Computed values

formula; symmetry; case; functional; remark; result
FeCo2 intermetallic; C2/m, no. 12; -; PBEsol+DMFT; -; "largest lasting moment of a d shell in the paramagnet 2.169 μB; largest instantaneous moment of a d shell 2.537 μB"
uranium copper phosphide UCu2P2; P-3m1, no. 164; (11-20) face, 7.7 Å thick layer; HSE06; -; ionization energy 4.1 eV
Ag2Mo2O7; P-1; Hg substituting for Ag (5-fold site), 1 in 8; r2SCAN+rVV10; -; largest spin moment on one atom 0.132 μB
Pt2Cu3Zn3; Pmmm; neutral Zn vacancy (site 2 of 3), 32-atom cell, from the pure elements; HSE06; doubtful: it includes the strain energy of another functional's geometry; defect formation energy 1.0 eV
YHBrI; P-3m1; sheet, 3 layers; SevenNet-0+D3(BJ) (machine-learned potential); -; cleavage energy 0.3 J/m2
MgTi2O4; R3m; N substituting for O (site 4 of 4), 1 in 16; r2SCAN+D3(BJ); -; density of states within about 0.4 eV of the Fermi level 0.426 states/eV per atom
iron arsenide Fe5As; Cmmm, no. 65; -; r2SCAN; doubtful: it relaxed to a cell whose proportions differ from the given one's by over 8%; energy of formation 0.0 eV/atom
RhNi3Pt; Cm; -; r2SCAN; doubtful: the average over energy may be far from the value at the Fermi level itself, and can even change the other way; density of states within about 0.4 eV of the Fermi level 1.066 states/eV per atom
tantalum aluminum sulfide Ta4AlS8; F-43m, no. 216; -; r2SCAN+SOC; -; energy of formation -1.2 eV/atom
VPt intermetallic; P4/mmm, no. 123; -; TM; -; "density of states within about 0.2 eV of the Fermi level 0.675 states/eV per atom; mean Fermi velocity 4.653 10⁵ m/s"
Fe4CoNi3 intermetallic; I4/mmm, no. 139; platinum replacing nickel (Pt_Ni) (next to 2 Co, 8 Fe and 2 Ni), 1 of 12 replaced; PBEsol; -; substitution energy -0.2 eV
21R-carborundum; -; tungsten replacing silicon (W_Si) (site 3 of 7), with 14.3% tungsten; TASK; -; theoretical gap between filled and empty levels 0.000 eV
lanthanum chromium iridium phosphide La2CrIr3P4; P-4m2, no. 115; neutral missing lanthanum atom (v_La), 30 atoms per supercell, pure elements as reference; HSE06; "not the ground state; doubtful: it includes the strain energy of another functional's geometry"; defect formation energy 5.5 eV
Hf7TiC8; C2/m; neutral C vacancy (site 3 of 3), 32-atom cell, from the pure elements; PBEsol; -; defect formation energy 1.4 eV
hexagonal-diamond Ge; P63/mmc; B substituting for Ge, 1 in 48; PBEsol; doubtful; substitution energy 0.7 eV
Sc3CF3; R-3, no. 148; -; rVV10; -; lowest optical phonon at the zone centre (negative if imaginary) 128.0 cm⁻¹